First-principles data

r2SCAN gives amorphous B0.197C0.803:H (24 at.% H, 2.814 g/cc) (remark: a learned potential made the glass) a static dielectric constant of 9.12.
r2SCAN predicts that amorphous IGTO (Ga:In:Sn = 48:28:24) (remark: a learned potential made the glass) has a static dielectric constant of 14.1.